Simulation summary

When trigonal SrAl2C2 (#164) is calculated with r²SCAN, the electron effective mass is 0.36 m_e.